Computed values

Calculations on the point defect Gd_Nb in ilmenite lithium metaniobate (sublattice concentration 1/8) with SevenNet-l3i5+D3(BJ) (machine-learned potential) yield a substitution energy of 2.44 eV.

Calculations on the point defect Br_Te in Ag3SiTe4 (No. 121) (sublattice concentration 1/16) with r²SCAN yield a substitution energy of -0.79 eV.

With MACE-MPA-0 (machine-learned potential), we obtain for a neutral Sn vacancy (next to 1 Co and 8 Sn) in CoSn8 (P31m) (27-atom cell, Co-rich) a ΔE_f of 0.27 eV.

Calculations on Al substituting for Mg in MgLaNi2P2 (P-3m1) (1 in 4) with GGA-PBEsol yield a density of states N(E) averaged over approximately E_F ± 0.4 eV of 0.410 states/eV per atom.

Calculations on Nb2Mn3Al intermetallic (No. 194) with HSE06 yield a density of states N(E) averaged over approximately E_F ± 0.4 eV of 0.574 states/eV per atom, a spin polarization around the Fermi energy of -17.12 % and a maximum spin magnetic moment on a single atom of 2.835 μB.

With r²SCAN, we obtain for a neutral Ni vacancy in RuPtNi2Si8 (P-1) (36-atom cell) a mean outward NN displacement Δr around the defect of -0.087 angstrom and a maximum host-atom displacement Δr_max of 0.401 angstrom.

With r2SCAN+SOC, we obtain for the (100) surface plane of Sr2Pd2Ag intermetallic (No. 127) (7.4 Å thick) (remark: doubtful) a density of states N(E) averaged over approximately E_F ± 0.2 eV of 0.335 states/eV per atom.

With MACE-MPA-0 (machine-learned potential), we obtain for NiPd2CoFeMn3 (No. 12) a Debye temperature from elastic constants of 323.7 K.

Calculations on the (100) surface of Na2ZnPH (P21/m) (12.0 Å film) with PET-MAD-S 1.6 (machine-learned potential) yield a surface energy σ of 0.30 J/m2.

Calculations on VRh5 (Cmmm) with GGA-PBEsol yield an atomic volume of 13.3 Å^3/atom.

Measurements on undoped Hf3N4 (cubic (c-Hf3N4), I-43d) find a band gap of 1.8 eV. With HSE06, we obtain for the point defect Pd_Hf in cubic trihafnium tetranitride (No. 220) (doped with 16.7% palladium) (remark: doubtful) a calculated maximum bandgap in the neighbourhood of the Fermi energy of 0.781 eV.

With r2SCAN+SOC, we obtain for Pd2InO4 (I41/a) a density of states N(E) averaged over approximately E_F ± 0.4 eV of 0.309 states/eV per atom.

With HSE06, we obtain for a neutral U-on-Ba antisite in Ba2UZnO6 (Fm-3m) (40-atom cell) a calculated electronic gap between occupied and empty levels of 1.871 eV, a total spin magnetic moment of the cell of 4 μB and a maximum spin magnetic moment on a single atom of 1.127 μB.

Calculations on LuSc3H4O4Se4 (Cm) with r²SCAN yield an atomic volume of 14.8 Å^3/atom.

Calculations on the point defect V_Pt^× (site 3 of 3) in platinum nickel germanide Pt5NiGe4 (No. 38) (30-atom simulation cell, with respect to the elemental phases) with PET-MAD-S 1.6 (machine-learned potential) yield a ΔE_f of 1.16 eV.

Calculations on the (10-10) surface plane of LaPd2Ga intermetallic (No. 166) (7.6 Å thick) with HISS yield a density of states N(E) averaged over approximately E_F ± 0.2 eV of 0.514 states/eV per atom.

With HSE06, we obtain for the sodium yttrium thallium chloride NaYTl2Cl6 (No. 148) a calculated minimum vertical band gap of 5.318 eV.

With HSE06, we obtain for ordered Mg0.5Cd0.5Se0.25Te0.75 (No. 25) a calculated maximum bandgap in the neighbourhood of the Fermi energy of 2.134 eV and a calculated electronic gap between occupied and empty levels of 2.134 eV.

In experiments on TiAl2 (I41/amd), the density is 3.512 g/cm³ (X-ray density). With r²SCAN, we obtain for TiAl2 intermetallic (No. 194) a cell length a of 5.115 angstrom, a c-axis lattice parameter of 8.371 angstrom, a density of 3.566 g/cm3, a mean distance to the closest neighbouring atom of 2.671 angstrom and a closest atom–atom distance of 2.484 angstrom.

With GGA-PBEsol, we obtain for the point defect Hf_V in monoclinic lanthanum orthovanadate (sublattice concentration 1/4) a total spin magnetic moment of the cell of 1 μB and a maximum spin magnetic moment on a single atom of 0.351 μB.

With LDA, we obtain for RuTlF6 (R-3m) a hole eff. mass (directional harmonic avg.) of 2.535 m0 and a maximum spin magnetic moment on a single atom of 1.919 μB.

Calculations on the point defect V_F^× (6-fold site) in rubidium thallium fluoride Rb4TlF5 (No. 79) (supercell of 40 atoms) with r2SCAN+rVV10 yield a total spin magnetic moment of the cell of 1 μB and a maximum spin magnetic moment on a single atom of 0.085 μB.

With MEAM (force field), we obtain for CrCo5 intermetallic (No. 8) (remark: without LO-TO splitting) a highest Γ-point phonon frequency of 260 cm⁻¹.

With LDA, we obtain for the (010) surface plane of Ru3GaAl2 intermetallic (No. 65) (6.3 Å thick) (remark: doubtful: it includes the strain energy of another functional's geometry) a surface energy σ of 2.66 J/m2.

With GGA-PBEsol, we obtain for the (100) surface plane of WRhPt intermetallic (No. 107) (6.9 Å thick) an E_vac − E_F of 4.71 eV.

Calculations on the point defect V_Rh^× (site 2 of 2) in IrRh2Zn intermetallic (No. 119) (supercell of 32 atoms) with optPBE-vdW yield a density of states N(E) averaged over approximately E_F ± 0.4 eV of 0.931 states/eV per atom.

With GGA-PBEsol, we obtain for a neutral Sb-on-P antisite in Al4P2AsSb (Amm2) (48-atom cell, from the pure elements) a ΔE_f of 0.95 eV.

With MACE-MPA-0 (machine-learned potential), we obtain for Ge3C (No. 166) an atomic volume of 17.4 Å^3/atom.

With MACE-MPA-0 (machine-learned potential), we obtain for Bi3SbO2S4 (No. 8) (remark: doubtful: it relaxed to a cell whose proportions differ from the given one's by over 8%) a polycrystalline shear modulus in the Voigt-Reuss-Hill approximation of 15.95 GPa, an aggregate Young's modulus Y (VRH) of 41.19 GPa, a highest phonon frequency at q = 0 for the cell used in the calculation of 529.6 cm⁻¹, a Poisson's ratio (Voigt–Reuss–Hill average) of 0.291, a polycrystalline longitudinal elastic wave velocity v_l of 2.910 km s⁻¹ and an aggregate shear-wave velocity V_S of 1.579 km s⁻¹.

With GGA-PBEsol, we obtain for a neutral N interstitial in BaPd2Bi3 (R-3m) (24-atom cell, from the pure elements) a ΔE_f of 2.97 eV.

Calculations on CuAu-type IrNb with rMGGAC yield a density of states N(E) averaged over approximately E_F ± 0.4 eV of 0.786 states/eV per atom.

Calculations on the point defect Ti_Ga in wurtzite gallium monophosphide (sublattice concentration 1/18) with GGA-PBEsol yield a substitution energy of 0.60 eV.